oxygen vacancy (V_O) close to the interface between amorphous HfO2 and amorphous SiO2, 5.5 Å into the amorphous HfO2 from interface 1, at a site bonded to 3 Hf; r2SCAN (remark: one site in one model; shallow levels aren't counted; a lower structure may be missing); equilibrium charge state for EF = E_VBM of a-HfO2 2 e; most stable charge state when EF lies at the CBM of a-HfO2 0.00 e